methylated amorphous SiO₂ as a model for SiOCH, with 2.8 Si–CH₃ nm⁻² and 1.4 OH nm⁻², reaction BuSH → SBu* + H* (by S-H scission, opening one of the surface's Si-O bonds; BuSH = butanethiol), in-plane cell area 1.45 nm², pressure of the gas 10 Pa / transition-state theory on HSE06-D3(BJ)//r²SCAN+rVV10 (remark: r2SCAN+rVV10 missed its lab check on sticking probabilities; one patch of a glass that a learned potential made; the slab may have a lower form) / Arrhenius activation energy referenced to the adsorbed state at 250 °C 1.38 eV / log10(k/s⁻¹) from the adsorbed state at 250 °C -1.7 / log10 of the reverse rate constant in s⁻¹ at 250 °C 3.2 / log10(r_fwd / s⁻¹) per site at 250 °C, reverse reaction neglected -6.9